First-principles data

crystal  functional  remark  energy of adsorption from the free atom (negative for stable adsorption) [eV]
single Au adatom on Au(111) with the in-plane lattice expanded by 3% in both directions  r2SCAN+rVV10  this method missed its lab check on metal adatoms  -3.217
one adsorbed Ti atom on an Ag(110) substrate  RPBE  the same calculation in r2SCAN+rVV10 missed its lab check on metal adatoms; the adatom is metastable, as it's lower once it enters or rearranges the surface  -2.831
isolated Pt adatom on Co(0001) under 1.5% biaxial tensile strain  RPBE  the same calculation in r2SCAN+rVV10 missed its lab check on metal adatoms  -4.445
lone Mn adatom on biaxially stretched single-layer WS2 (1.5% tensile strain)  GGA-PBEsol  the same calculation in r2SCAN+rVV10 missed its lab check on metal adatoms; a closer site of lower spin may have been missed; functionals disagree on its spin  -1.044
single molybdenum adatom on Al(111) whose surface layer is a quarter Ge  GGA-PBEsol  the same calculation in r2SCAN+rVV10 missed its lab check on metal adatoms; the adatom is metastable, as it's lower once it enters or rearranges the surface; functionals disagree on its spin; the added element's arrangement is assumed  -4.108
a single Co adatom on two layers of pseudomorphic Ni on Ru(0001)  RPBE  the same calculation in r2SCAN+rVV10 missed its lab check on metal adatoms; it's partly embedded in the top layer; the added element's arrangement is assumed  -3.697
one adsorbed Mg atom on an W(211) substrate  GGA-PBEsol  the same calculation in r2SCAN+rVV10 missed its lab check on metal adatoms  -2.720
adsorbed O monomer on ML 1T-HfS2  rev-vdW-DF2  not checked against measurements; the adatom is metastable, as it's lower once it enters or rearranges the surface  -4.093
adsorbed Na monomer on ML 1T-PtS2  r2SCAN+rVV10  this method missed its lab check on metal adatoms; may depend on the cell and k-mesh  -1.943
single Zn atom adsorbed on the pristine β-Si3N4(0001) surface  rev-vdW-DF2  the same calculation in r2SCAN+rVV10 missed its lab check on metal adatoms; the adatom is metastable, as it's lower once it enters or rearranges the surface; it lies within the top layers, so is no ordinary adatom; the surface is metastable, as it has a lower form  -1.400
a single Sb adatom on bare TiC(100)  r2SCAN+rVV10  not checked against measurements  -2.711
isolated O adatom on the bare InP(110) surface  rev-vdW-DF2  not checked against measurements  -4.888